{"formula": "N diffusion along the coincidence interface of Rh(111) with N-terminated TiN(111)", "case": "near-coincidence 16:13 cell, rotated through 13.9°, TiN layer under -0.4% and -0.4% in-plane strain", "xc": "PBEsol", "remark": "the same calculation in r2SCAN missed its lab check; an idealized interface", "ΔE for moving the solute from its most stable bulk Rh site to the segregation site (negative = downhill) [eV]": -0.24}
{"formula": "Cu diffusion along the Σ3 (112)[1-10] symmetric tilt grain boundary in fcc Rh", "xc": "r²SCAN", "remark": "this method missed its lab check", "ΔE for moving the solute from its most stable bulk Rh site to the segregation site (negative = downhill) [eV]": -0.14}